DFT results

- orthorhombic Al1 Na1 Te2 [Amm2]: DFT (LDA) density of states within about 0.4 eV of the Fermi level 0.358 states/eV per atom
- monoclinic Al4 As5 Ga4 P3 [Pm]: DFT-PBE calculated widest gap near the Fermi level 1.185 eV, calculated gap between filled and empty levels 1.185 eV
- Ga2AlPAs2 [P3m1]: HSE06@PBE calculated smallest direct gap 1.904 eV
- wurtzite aluminium arsenide: PBE0 calculated widest gap near the Fermi level 3.332 eV, calculated gap between filled and empty levels 3.332 eV [lab value: AlAs (F-43m): band gap 2.16 eV (298 K)]
- C1 I1 Y1, tellurium substituting for iodine (TeI) in a sheet, sublattice concentration 1/8: DFT-PBE substitution energy 1.1 eV
- IrPtGeSi [P21/m], (010) surface, 5.4 Å film: DFT-PBEsol mean distance to the nearest neighbour 2.379 Å, distance between the film's outermost nuclei 3.686 Å, shortest distance between two atoms 2.333 Å
- rhombohedral diantimony tritelluride [R-3m], atomically thin sheet, 2-layer: DFT-r2SCAN hole mass (harmonic mean over directions) 0.399 m_e
- rhombohedral Al1 Co1 O3(0001) surface [R-3], film thickness 8.6 Å: DFT-PBEsol mean distance to the nearest neighbour 1.833 Å, distance between the film's outermost nuclei 6.541 Å, shortest distance between two atoms 1.781 Å